Calculated properties

electron-impact ion-pair formation from gas-phase AlFBr giving AlF⁺ and Br⁻ was studied in CCSD(T)//ωB97X-D3(BJ) (remark: not checked against measurements), where its thermochemical threshold E$_{th}$(0 K) equals 8.56 eV.
Within PBE0-D3(BJ)//ωB97X-D3(BJ), the gas-phase reaction e + TaCl$_4$(NSi$_2$H$_6$) → TaCl$_3$(NSi$_2$H$_6$) + Cl⁺ + 2e (remark: not checked against measurements) is found to have a thermochemical threshold E$_{th}$(0 K) of 16.84 eV.
Within ωB97M-V//ωB97X-D3(BJ), the gas-phase dissociative ionization e⁻ + RuO2(OH) → RuO2⁺ + OH + 2 e⁻ (remark: not checked against measurements) is found to have a thermochemical threshold E$_{th}$(0 K) of 13.09 eV.
Within r²SCAN-D4//ωB97X-D3(BJ), the gas-phase dissociative ionization e⁻ + InMe2(SH) → InMe2⁺ + SH + 2 e⁻ (remark: not checked against measurements) is found to have a thermochemical threshold E$_{th}$(0 K) of 9.21 eV.
the gas-phase dissociative electron attachment e⁻ + BMeI → BMe + I⁻ was studied in ωB97M-V//ωB97X-D3(BJ) (remark: not checked against measurements), where its thermochemical threshold E$_{th}$(0 K) equals -0.65 eV.
Within B2GP-PLYP-D3(BJ)//ωB97X-D3(BJ), the gas-phase dissociative ionization e⁻ + Bi(vinyl)3 → Bi(vinyl)2 + C2H3⁺ + 2 e⁻ (remark: not checked against measurements) is found to have a thermochemical threshold E$_{th}$(0 K) of 11.00 eV.
Within B2GP-PLYP-D3(BJ)//ωB97X-D3(BJ), the gas-phase ion-pair formation e⁻ + Hthd → thd⁺ (rearranged) + H⁻ + e⁻ (parent molecule: 2,2,6,6-tetramethyl-3,5-heptanedione (enol), thd: the neutral radical of the 2,2,6,6-tetramethyl-3,5-heptanedionato ligand) (remark: not checked against measurements) is found to have a thermochemical threshold E$_{th}$(0 K) of 9.61 eV.
the electron-attachment-induced fragmentation of vapor-phase WCl$_4$Br into WCl$_4$⁻ and neutral Br was studied in r²SCAN-D4//ωB97X-D3(BJ) (remark: not checked against measurements), where its thermochemical threshold E$_{th}$(0 K) equals 0.35 eV.